First-principles data

The (11-20) surface of LiBC (space group P63/mmc) (4.1 Å film) was studied in HSE06@PBE, where its calculated minimum direct energy gap equals 1.159 eV.
A neutral I vacancy (site 2 of 2) in InGeI3 (space group Cmcm) (30-atom cell, from the pure elements) was studied in GGA-PBEsol (remark: doubtful), where its energy of formation equals 2.45 eV.